Simulation summary

Within rev-vdW-DF2, OCHC(C)CHO adsorbed on Ir(100) is found to have a nearest-neighbour C_ads–Ir_surf distance of 2.09 angstrom, a nearest-neighbour O_ads–Ir_surf distance of 2.12 angstrom, a maximum C–C bond distance in the adsorbate of 1.47 angstrom, an internal C-H bond length of the adsorbate of 1.10 angstrom and an internal C-O bond length of the adsorbate of 1.28 angstrom.